First-principles data

compound, space group, method, remark, result
monoclinic CuGeTeO6, #15, DFT-r2SCAN, -, volume 11 Å³ per atom
RhIn5, Pmma, DFT-r2SCAN, -, bulk modulus 68 GPa
orthorhombic CaLa5Mg6, #65, DFT-r2SCAN, -, mean Bader charge (Ca) 1.21 e; mean Bader charge (La) 0.63 e; mean Bader charge (Mg) -0.73 e
tetragonal Y4Rh3Ga16, #123, DFT-r2SCAN, -, reflectance (450 nm) 58 %; reflectance (550 nm) 58 %; reflectance (633 nm) 60 %; reflectance (650 nm) 61 %
MnFe2Pd6, C2/m, DFT-r2SCAN, -, site moments (Mn) 4.05 μB; site moments (Fe) 3.46 μB
orthorhombic Y2Mn5B4, #69, DFT-r2SCAN, -, site moments (Y) -0.14 μB; site moments (B) -0.18 μB
monoclinic La4Cu3MoO12, #11, r²SCAN+U, -, field gradient Vzz (Mo) -8.27 ×10²¹ V/m²; field gradient's asymmetry (Mo) 0.13; quadrupole coupling size (Mo) 4.40 MHz; highest NQR line (Mo) 1.32 MHz
monoclinic YB12H12, #15, DFT-r2SCAN, elastically unstable, elastic constant (C44) 0.7 GPa; elastic constant (C55) 1.7 GPa; elastic constant (C66) -3.5 GPa; elastic constant (C15) 0.2 GPa; elastic constant (C25) -0.5 GPa; elastic constant (C35) -0.2 GPa
tetragonal DyZn5Al3, #139, DFT-r2SCAN, -, mean Bader basin volume (Dy) 16.9 Å³; mean Bader basin volume (Zn) 17.5 Å³; mean Bader basin volume (Al) 14.4 Å³
KTl2MoF6, Fm-3m, r²SCAN+U, -, site moments (Mo) 1.73 μB; site moments (F) 0.03 μB
monoclinic TiTe5, #8, r²SCAN+rVV10 shifted to the HSE06 gap, -, calculated onset above band gap 0.31 eV; onset of direct absorption at 10 per μm 0.81 eV; direct absorption at 589 nm 61 per μm; efficiency of an ideal solar cell 0.5 μm thick by direct absorption 9.1 %
rhombohedral K3Cr3TiO8, #166, r²SCAN+U, -, electron density of states mass 2.7 m_e; effective density of conduction states at 300 K 1.1e+20 per cm³; distance to the next conduction band of its spin 0.05 eV; hole mass 6.8 m_e; hole density of states mass 11 m_e; effective density of valence states at 300 K 8.9e+20 per cm³
orthorhombic Y2InGe2, #65, DFT-r2SCAN, -, mean Bader charge (Y) 1.56 e; mean Bader charge (In) -0.79 e; mean Bader charge (Ge) -1.16 e
Ag2ZnAl, P2/m, DFT-r2SCAN, -, nearest neighbours (Ag–Al) 2.79 Å; nearest neighbours (Ag–Zn) 2.79 Å
orthorhombic Mg8IrPd2, #71, DFT-r2SCAN, -, volume 18 Å³ per atom
orthorhombic ordered Mg0.5Hg0.5Se, #31, r²SCAN+rVV10, -, hole mass (along a) 0.22 m_e; hole mass (along c) 1.2 m_e; hole mass (along b) 15 m_e
rhombohedral AuCrO2, #166, r²SCAN+U, -, mean spins with what they induce (Cr) 3 μB
Na4Sm3TmS8, R-3m, DFT-r2SCAN, -, nearest neighbours (Tm–S) 2.73 Å; nearest neighbours (Sm–S) 2.79 Å; nearest neighbours (Na–S) 2.91 Å
NiV3O8, P1, r²SCAN+U, -, mean electron effective mass 4.70 electron masses
CeY2N3, P-3m1, DFT-r2SCAN, -, interband ε2 (3 eV) 5.6; interband ε2 (5 eV) 4.1
InSn2, C2/m, DFT-r2SCAN, -, resistivity times mean free path along worst axis 8.79 ×10⁻¹⁶ Ω m²
orthorhombic Ba2Ga3Si, #69, DFT-r2SCAN, -, nearest neighbours (Ga–Si) 2.48 Å; nearest neighbours (Ba–Ga) 3.54 Å
B6Sb, R-3m, DFT-HSE06, -, calculated band gap 2.9 eV
monoclinic Nb2NiAs, #11, DFT-r2SCAN, -, volume 15 Å³ per atom